Simulation summary

* hafnium oxide (HfO$_{2}$) in Pca2$_{1}$, interstitial C atom (C$_\text{i}$), at the energy minimum of the migration path: r2SCAN (remark: a rival form or path lies close; not checked against measurements) minimum principal component of the elastic dipole tensor, charge state +4, Fermi level at the valence band maximum (positive for expansion) 8.2 eV, P$_{2}$ (principal elastic dipole components ordered P$_{1}$ ≤ P$_{2}$ ≤ P$_{3}$, positive = expansive), q = +4, E$_{F}$ = E$_{VBM}$ 21.0 eV, largest principal value of the elastic dipole tensor in charge state +4 with the Fermi level at the VBM (positive for lattice expansion) 26.0 eV
* 2H-aluminum nitride, Ge–O complex (Ge$_\text{Al}$–O$_\text{N}$), ground-state structure at each charge state q: DD-r2SCAN (remark: not checked against measurements) minimum principal component of the elastic dipole tensor for q = 0 (positive = expansive) 3.0 eV, intermediate eigenvalue of the elastic dipole tensor in charge state 0 (positive for lattice expansion) 3.1 eV, largest eigenvalue of the defect force-dipole tensor at charge 0 (positive when the defect expands the lattice) 16.3 eV
* 4H-silicon carbide, Cl–F complex (Cl$_\text{C}$–F$_\text{i}$), ground-state structure at each charge state q: DD-r2SCAN (remark: not checked against measurements) minimum principal component of the elastic dipole tensor, charge state +2, Fermi level at the valence band maximum (positive for expansion) 19.4 eV, P$_{2}$ (principal elastic dipole components ordered P$_{1}$ ≤ P$_{2}$ ≤ P$_{3}$, positive = expansive), q = +2, E$_{F}$ = E$_{VBM}$ 25.3 eV, largest principal value of the elastic dipole tensor in charge state +2 with the Fermi level at the VBM (positive for lattice expansion) 32.1 eV
* diamond cubic silicon, substitutional Zn dopant (Zn$_\text{Si}$), ground-state structure at each charge state q: r2SCAN (remark: the spin is unsure) minimum principal component of the elastic dipole tensor for q = 0 (positive = expansive) -1.5 eV, intermediate eigenvalue of the elastic dipole tensor in charge state 0 (positive for lattice expansion) -0.6 eV, largest eigenvalue of the defect force-dipole tensor at charge 0 (positive when the defect expands the lattice) 5.9 eV
* α-Al2O3 in R-3c, F on O's site next to a vacancy of O, in its lowest form at each charge: r2SCAN (remark: not checked against measurements) minimum principal component of the elastic dipole tensor, charge state -1, Fermi level at the valence band maximum (positive for expansion) 5.3 eV, P$_{2}$ (principal elastic dipole components ordered P$_{1}$ ≤ P$_{2}$ ≤ P$_{3}$, positive = expansive), q = -1, E$_{F}$ = E$_{VBM}$ 10.4 eV, largest principal value of the elastic dipole tensor in charge state -1 with the Fermi level at the VBM (positive for lattice expansion) 25.0 eV
* monoclinic gallium oxide, interstitial Ca atom (Ca$_\text{i}$), at the energy minimum of the migration path: PBEsol (remark: a rival form or path lies close; not checked against measurements) minimum principal component of the elastic dipole tensor, charge state +2, Fermi level at the valence band maximum (positive for expansion) 12.7 eV, P$_{2}$ (principal elastic dipole components ordered P$_{1}$ ≤ P$_{2}$ ≤ P$_{3}$, positive = expansive), q = +2, E$_{F}$ = E$_{VBM}$ 15.6 eV, largest principal value of the elastic dipole tensor in charge state +2 with the Fermi level at the VBM (positive for lattice expansion) 29.5 eV
* IGZO (InGaZnO$_{4}$) in P2/m, N–vacancy complex (N$_\text{O}$–V$_\text{Ga}$), ordered cation arrangement, most stable geometry at each charge q: r2SCAN (remark: the pair may not be bound; the supercell may bias an open shell's anisotropy; not checked against measurements) minimum principal component of the elastic dipole tensor, charge state -3, Fermi level at the valence band maximum (positive for expansion) 0.9 eV, P$_{2}$ (principal elastic dipole components ordered P$_{1}$ ≤ P$_{2}$ ≤ P$_{3}$, positive = expansive), q = -3, E$_{F}$ = E$_{VBM}$ 10.1 eV, largest principal value of the elastic dipole tensor in charge state -3 with the Fermi level at the VBM (positive for lattice expansion) 17.0 eV